Calculated properties

compound	space group	case	method	remark	lattice thermal conductivity at 300 K (1e21 defects/cm³) [W/(m K)]
AlSb	F-43m	vacancy on Sb's site, charge +3, no free-carrier scattering	PBEsol (partly with r2SCAN force constants) + T-matrix and Boltzmann transport	the same calculation in r2SCAN missed its lab check on dopants that give free carriers; the defect's scattering is probably a little low; rough, as it's largely extrapolated to long waves; a lower structure may have been missed; this charge state may not be the stable one	3.28